Simulation summary

amorphous InGaO_x (In/Ga = 1/5), O atom (of a hydroxyl; neighbours Ga at 1.91 Å (which has 6 O), Ga at 2.13 Å (4 O), Ga at 2.18 Å (5 O); H at 0.978 Å; 0.98 Å from the defect) at interstitial H (charge -1; as a hydroxyl; nearest metals Ga at 2.2 Å, Ga at 2.3 Å, Ga at 2.3 Å, Ga at 2.6 Å and Ga at 2.7 Å) by LAK on r2SCAN geometries (remark: such values missed their lab check; a learned potential made the glass; metals trap two of the electrons, and in HSE06 such forms are almost never as stable as charge +1; includes a lasting rearrangement of the glass; the sign means little, as η is near 1) -> C_Q (e²qQ/h) of ¹⁷O -5.03 MHz, η (EFG) 0.76
amorphous In-Ga-Zn-O (In:Ga:Zn = 1:4:1), O atom (bonded to 1 In, 2 Ga and 1 Zn at 1.97 to 2.31 Å), defect-free, quenched sample 4 by r2SCAN (remark: such values missed their lab check; a learned potential made the glass) -> C_Q (e²qQ/h) of ¹⁷O 3.32 MHz, η (EFG) 0.21
amorphous GaZnO_x (Ga/Zn = 1/5), O atom (bonded to 4 Zn; 3.24 Å from the defect) at an O vacancy holding two H (charge 0; as two H on metals; the missing O was bonded to 4 Zn; nearest metals Zn at 2.0 Å, Zn at 2.1 Å, Zn at 2.4 Å, Zn at 2.8 Å and Zn at 2.9 Å) by r2SCAN (remark: such values missed their lab check; a learned potential made the glass; includes a lasting rearrangement of the glass) -> C_Q (e²qQ/h) of ¹⁷O 2.76 MHz, η (EFG) 0.88
amorphous InGaO_x (In/Ga = 1/2), O atom (bonded to 3 Ga at 1.81 to 1.99 Å), defect-free, quenched sample 6 by HSE06 on r2SCAN geometries (remark: such values missed their lab check; a learned potential made the glass) -> C_Q (e²qQ/h) of ¹⁷O 3.28 MHz
amorphous In-Ga-Zn-O (In:Ga:Zn = 1:3:6), O atom (bonded to 1 Ga and 3 Zn; 3.29 Å from the defect) at interstitial H (charge +1; as a hydroxyl; nearest metals Ga at 2.2 Å, Zn at 2.3 Å, Zn at 2.3 Å, Zn at 2.7 Å and Zn at 2.8 Å) by r2SCAN (remark: such values missed their lab check; a learned potential made the glass; includes a lasting rearrangement of the glass) -> C_Q (e²qQ/h) of ¹⁷O 5.58 MHz, η (EFG) 0.57
amorphous In-Zn oxide (In:Zn = 1:5), O atom (bonded to 2 In and 2 Zn; 3.06 Å from the defect) at an O vacancy (charge 0; the missing O was bonded to 2 In and 2 Zn; nearest metals In at 1.2 Å, Zn at 2.0 Å, In at 2.5 Å, Zn at 2.7 Å and Zn at 3.6 Å) by r2SCAN (remark: such values missed their lab check; a learned potential made the glass; the sign means little, as η is near 1) -> C_Q (e²qQ/h) of ¹⁷O 1.84 MHz, η (EFG) 0.90
amorphous GaZnO_x (Ga/Zn = 1/1), O atom (bonded to 1 Ga and 3 Zn at 1.82 to 2.06 Å), defect-free, quenched sample 8 by HSE06 on r2SCAN geometries (remark: such values missed their lab check; a learned potential made the glass) -> C_Q (e²qQ/h) of ¹⁷O -3.36 MHz
amorphous In-Ga-Zn-O (In:Ga:Zn = 1:2:1), O atom (bonded to 2 In and 1 Zn; 3.32 Å from the defect) at an O vacancy holding one H (charge +1; as H on metal; the missing O was bonded to 2 In and 1 Ga; nearest metals Ga at 1.9 Å, In at 2.3 Å, In at 2.3 Å, Zn at 3.0 Å and In at 3.7 Å) by LAK on r2SCAN geometries (remark: such values missed their lab check; a learned potential made the glass) -> C_Q (e²qQ/h) of ¹⁷O -4.57 MHz
amorphous InZnO_x (In/Zn = 2/1), O atom (neighbours Zn at 2.06 Å (which has 4 O), In at 2.14 Å (6 O), In at 2.28 Å (6 O), In at 2.28 Å (6 O); 2.49 Å from the defect) at interstitial H (charge -1; as H on metal; nearest metals Zn at 1.7 Å, In at 1.9 Å, In at 2.7 Å, In at 3.1 Å and In at 3.2 Å) by r2SCAN (remark: such values missed their lab check; a learned potential made the glass; usually not the lowest form at this charge) -> C_Q (e²qQ/h) of ¹⁷O 3.07 MHz, η (EFG) 0.56
glassy Ga2O3, O atom (bonded to 3 Ga at 1.88 to 1.92 Å), defect-free, quenched sample 6 by r2SCAN (remark: such values missed their lab check; a learned potential made the glass) -> C_Q (e²qQ/h) of ¹⁷O 6.31 MHz, η (EFG) 0.21
amorphous In-Ga-Zn-O (In:Ga:Zn = 3:2:1), O atom (bonded to 3 Ga; 2.03 Å from the defect) at interstitial H (charge -1; as a hydroxyl; nearest metals In at 2.6 Å, In at 2.6 Å, Ga at 2.7 Å, In at 2.7 Å and Ga at 3.0 Å) by HSE06 on r2SCAN geometries (remark: such values missed their lab check; a learned potential made the glass; it may ionize in a larger cell; metals trap two of the electrons, and in HSE06 such forms are almost never as stable as charge +1) -> C_Q (e²qQ/h) of ¹⁷O 5.11 MHz
amorphous GaZnO_x (Ga/Zn = 2/1), O atom (bonded to 2 Ga and 1 Zn; 2.75 Å from the defect) at an O vacancy holding two H (charge 0; as two H on metals; the missing O was bonded to 2 Ga and 1 Zn; nearest metals Ga at 2.0 Å, Zn at 2.0 Å, Ga at 2.3 Å, Ga at 3.2 Å and Ga at 3.2 Å) by HSE06 on r2SCAN geometries (remark: such values missed their lab check; a learned potential made the glass) -> C_Q (e²qQ/h) of ¹⁷O 5.82 MHz
amorphous GaZnO_x (Ga/Zn = 5/1), O atom (bonded to 2 Ga and 1 Zn; 3.58 Å from the defect) at interstitial H (charge -1; as H on metal; nearest metals Zn at 1.6 Å, Ga at 1.8 Å, Ga at 2.7 Å, Ga at 2.8 Å and Ga at 2.8 Å) by LAK on r2SCAN geometries (remark: such values missed their lab check; a learned potential made the glass; usually not the lowest form at this charge) -> C_Q (e²qQ/h) of ¹⁷O 5.32 MHz
amorphous InGaO_x (In/Ga = 2/1), O atom (bonded to 2 In and 1 Ga; 3.89 Å from the defect) at an O vacancy holding one H (charge +1; as H on metal; the missing O was bonded to 1 In and 2 Ga; nearest metals Ga at 1.9 Å, Ga at 2.5 Å, In at 2.6 Å, In at 2.9 Å and Ga at 3.6 Å) by LAK on r2SCAN geometries (remark: such values missed their lab check; a learned potential made the glass) -> C_Q (e²qQ/h) of ¹⁷O 5.04 MHz
amorphous In-Ga-Zn-O (In:Ga:Zn = 3:1:1), O atom (bonded to 1 In, 1 Ga and 1 Zn; 2.53 Å from the defect) at interstitial H (charge -1; as H on metal; nearest metals In at 1.9 Å, In at 1.9 Å, Ga at 3.2 Å, Ga at 3.3 Å and Ga at 3.3 Å) by HSE06 on r2SCAN geometries (remark: such values missed their lab check; a learned potential made the glass; usually not the lowest form at this charge) -> C_Q (e²qQ/h) of ¹⁷O 4.82 MHz
amorphous InZnO_x (In/Zn = 1/2), O atom (bonded to 1 In and 3 Zn; 3.77 Å from the defect) at interstitial H (charge -1; as a hydroxyl; nearest metals Zn at 2.5 Å, In at 2.8 Å, Zn at 2.9 Å, Zn at 3.1 Å and In at 3.1 Å) by HSE06 on r2SCAN geometries (remark: such values missed their lab check; a learned potential made the glass; it may ionize in a larger cell; metals trap two of the electrons, and in HSE06 such forms are almost never as stable as charge +1) -> C_Q (e²qQ/h) of ¹⁷O 1.28 MHz
amorphous InZnO_x (In/Zn = 1/3), O atom (bonded to 2 In and 2 Zn at 1.98 to 2.12 Å), defect-free, quenched sample 5 by r2SCAN (remark: such values missed their lab check; a learned potential made the glass) -> C_Q (e²qQ/h) of ¹⁷O -2.17 MHz, η (EFG) 0.32
amorphous InGaO_x (In/Ga = 1/1), O atom (bonded to 3 Ga; 2.76 Å from the defect) at interstitial H (charge -1; as H on metal; nearest metals In at 1.8 Å, In at 2.1 Å, Ga at 2.7 Å, In at 3.2 Å and Ga at 3.4 Å) by LAK on r2SCAN geometries (remark: such values missed their lab check; a learned potential made the glass; usually not the lowest form at this charge; includes a lasting rearrangement of the glass) -> C_Q (e²qQ/h) of ¹⁷O 5.70 MHz
amorphous InZnO_x (In/Zn = 5/1), O atom (bonded to 3 In and 1 Zn; 2.71 Å from the defect) at an O vacancy holding one H (charge +1; as H on metal; the missing O was bonded to 3 In; nearest metals In at 2.0 Å, In at 2.3 Å, In at 2.3 Å, Zn at 3.0 Å and In at 3.4 Å) by HSE06 on r2SCAN geometries (remark: such values missed their lab check; a learned potential made the glass) -> C_Q (e²qQ/h) of ¹⁷O -1.09 MHz